DFT results

gaseous Ta(NtBu)(NH2)3, name: triamido(tert-butylimido)tantalum by ωB97M-V//ωB97X-D3(BJ) -> energy change on structural relaxation of the cation after vertical ionization -0.76 eV
gaseous Ru(CO)2(N2), name: dicarbonyl(dinitrogen)ruthenium by ωB97M-V//ωB97X-D3(BJ) -> energy change on structural relaxation of the cation after vertical ionization -0.21 eV, negative-ion energy change on relaxing from the neutral's geometry -0.18 eV
gaseous PCl, name: phosphorus monochloride by ωB97M-V//ωB97X-D3(BJ) -> energy change on structural relaxation of the cation after vertical ionization -0.16 eV, negative-ion energy change on relaxing from the neutral's geometry -0.15 eV
gaseous WPhF5, name: pentafluoro(phenyl)tungsten by ωB97M-V//ωB97X-D3(BJ) -> cation energy change on optimisation from the neutral molecule's geometry (cation isomerises) -0.62 eV, negative-ion energy change on relaxing from the neutral's geometry -0.44 eV
gaseous Si(NsBu2), name: (di-sec-butylamido)silicon by ωB97M-V//ωB97X-D3(BJ) -> energy change on structural relaxation of the cation after vertical ionization -0.31 eV
gaseous BCl3(AsH3), name: (arsine)trichloroboron by ωB97M-V//ωB97X-D3(BJ) (remark: DFT may falsely share the charge between the ion's pieces) -> energy change on geometry relaxation after vertical ionization of the neutral (cation breaks into loosely associated fragments) -1.18 eV
gaseous WOBr2, name: dibromooxotungsten by ωB97M-V//ωB97X-D3(BJ) (remark: a ground state's spin is unsure) -> energy change on structural relaxation of the cation after vertical ionization -0.25 eV, negative-ion energy change on relaxing from the neutral's geometry -0.05 eV
gaseous ZrEtCl3, name: trichloro(ethyl)zirconium by ωB97M-V//ωB97X-D3(BJ) -> energy change on structural relaxation of the cation after vertical ionization -0.82 eV, negative-ion energy change on relaxing from the neutral's geometry -0.54 eV